{"compound": "α-cristobalite SiO2(101) with 4.9 single silanols per nm²", "system": "band of the torsion of OH bonded to Si (mixed with the torsion of OH bonded to Ge; one mode per cell) at the reacting site before the step Ge-O-H* + Hf(NMe2)4 → Ge-O-Hf(NMe2)3* + HNMe2 (earlier: GeCl4 binds at O-H and loses Cl as HCl, then H2O replaces the grafted group's Cl with OH, releasing HCl (three times)), 1.6 nm² cell", "method": "DFT-PBEsol", "remark": "not checked against measurements; less sure, as it couples to atoms that were held; rough, from few k-points", "infrared intensity (per cell, summed over both in-plane directions) [km/mol]": 65}
{"compound": "bare Ru(0001)", "system": "band of the C-C stretch of CH3 bonded to C (mixed with the rock of CH3 bonded to C; the highest in wavenumber of 4 such; 2 modes per cell) at the reacting site after the step SiH3(NiPr2) → SiH3* + NiPr2*, 1.0 nm² cell", "method": "r²SCAN+rVV10", "remark": "not checked against measurements; the product may have lower forms", "infrared intensity (per cell, field normal to the surface) [km/mol]": 2.4}
{"compound": "otherwise H-covered Si(110)", "system": "band of the Si-H stretch of SiH bonded to three Si (2 modes per cell) at the reacting site after the step PH3(g) → PH2* + H* (at two bonded surface atoms (bare Ge and bare Ge)), 1.3 nm² cell", "method": "r²SCAN+rVV10", "remark": "not checked against measurements; the product may have lower forms", "infrared intensity (per cell, field normal to the surface) [km/mol]": 18}
{"compound": "uncovered (110) face of molybdenum", "system": "band of the rock of CH3 bonded to three Mo (mixed with the torsion of CH3 bonded to three Mo; the lower in wavenumber of 2 such; one mode per cell) at the reacting site before the step Me* + H* → CH4 (earlier: CH4 dissociates at a bond to H), 1.1 nm² supercell", "method": "DFT-PBEsol", "remark": "not checked against measurements", "infrared intensity (per cell, field normal to the surface) [km/mol]": 0.0}